r2SCAN+U run on PbCu2WO6 (space group Pbca) finished: energy lowering from the most stable collinear to a spiral spin structure = 0.0 meV per magnetic atom, spin-spiral rotation angle per unit length = 0 ° per nm, spin-spiral turn angle between the closest neighbors that turn, measured from collinear alignment = 0.00 degrees